Compound & Space group & Method & Result \\
\hline
YScAu2Si2 & P3m1 & r²SCAN & Fermi-level DOS projected onto Y 4d orbitals (per eV per Y atom) 0.32; Fermi-level DOS projected onto Sc 3d orbitals (per eV per Sc atom) 0.56; Fermi-level DOS projected onto Au 5d orbitals (per eV per Au atom) 0.042; Fermi-level DOS projected onto Si 3p orbitals (per eV per Si atom) 0.071 \\
CaMg3Rh4 & P4/mmm & r²SCAN & Fermi-level DOS projected onto Ca 3d orbitals (per eV per Ca atom) 0.19; Fermi-level DOS projected onto Rh 4d orbitals (per eV per Rh atom) 0.63 \\
Cu3Au-type PaIr3 & - & r²SCAN & Fermi-level DOS projected onto Pa 6d orbitals (per eV per Pa atom) 0.12; Fermi-level DOS projected onto Pa 5f orbitals (per eV per Pa atom) 0.19; Fermi-level DOS projected onto Ir 5d orbitals (per eV per Ir atom) 0.40 \\
Y7AlS5 & Cmcm & r²SCAN & Fermi-level DOS projected onto Y 4d orbitals (per eV per Y atom) 0.84; Fermi-level DOS projected onto Al 3p orbitals (per eV per Al atom) 0.22; Fermi-level DOS projected onto S 3p orbitals (per eV per S atom) 0.064 \\
SrMg2Ga2 & I4/mmm & r²SCAN & Fermi-level DOS projected onto Sr 4d orbitals (per eV per Sr atom) 0.42; Fermi-level DOS projected onto Ga 4s orbitals (per eV per Ga atom) 0.034; Fermi-level DOS projected onto Ga 4p orbitals (per eV per Ga atom) 0.70 \\
YCuBC & P4/nmm & r²SCAN & Fermi-level DOS projected onto Y 4d orbitals (per eV per Y atom) 0.30; Fermi-level DOS projected onto Cu 3d orbitals (per eV per Cu atom) 0.11; Fermi-level DOS projected onto B 2p orbitals (per eV per B atom) 0.25; Fermi-level DOS projected onto C 2p orbitals (per eV per C atom) 0.14 \\
NiCu2Zn & P4/mmm & r²SCAN & Fermi-level DOS projected onto Ni 3d orbitals (per eV per Ni atom) 0.37; Fermi-level DOS projected onto Cu 3d orbitals (per eV per Cu atom) 0.053; Fermi-level DOS projected onto Zn 3d orbitals (per eV per Zn atom) 0.009 \\
MnSbO4 & Cm & r2SCAN+U & Fermi-level DOS projected onto Mn 3d orbitals (per eV per Mn atom) 0.15; Fermi-level DOS projected onto Sb 5s orbitals (per eV per Sb atom) 0.001; Fermi-level DOS projected onto Sb 5p orbitals (per eV per Sb atom) 0.003; Fermi-level DOS projected onto O 2p orbitals (per eV per O atom) 0.031 \\
La5Pd2In19 & P4/mmm & r²SCAN & Fermi-level DOS projected onto La 5d orbitals (per eV per La atom) 0.52; Fermi-level DOS projected onto La 4f orbitals (per eV per La atom) 0.14; Fermi-level DOS projected onto Pd 4d orbitals (per eV per Pd atom) 0.19; Fermi-level DOS projected onto In 5s orbitals (per eV per In atom) 0.081; Fermi-level DOS projected onto In 5p orbitals (per eV per In atom) 0.28 \\
Cr4RhIr7 & P-1 & r²SCAN & Fermi-level DOS projected onto Cr 3d orbitals (per eV per Cr atom) 0.74; Fermi-level DOS projected onto Rh 4d orbitals (per eV per Rh atom) 0.85; Fermi-level DOS projected onto Ir 5d orbitals (per eV per Ir atom) 0.67 \\
ordered YSe0.75S0.25 & Pm-3m & r²SCAN & Fermi-level DOS projected onto Y 4d orbitals (per eV per Y atom) 0.81; Fermi-level DOS projected onto Se 4p orbitals (per eV per Se atom) 0.077; Fermi-level DOS projected onto S 3p orbitals (per eV per S atom) 0.082 \\
Ba2Ag4Au3In & P-4m2 & r²SCAN & Fermi-level DOS projected onto Ba 5d orbitals (per eV per Ba atom) 0.47; Fermi-level DOS projected onto Ag 4d orbitals (per eV per Ag atom) 0.049; Fermi-level DOS projected onto Au 5d orbitals (per eV per Au atom) 0.063; Fermi-level DOS projected onto In 5s orbitals (per eV per In atom) 0.082; Fermi-level DOS projected onto In 5p orbitals (per eV per In atom) 0.74 \\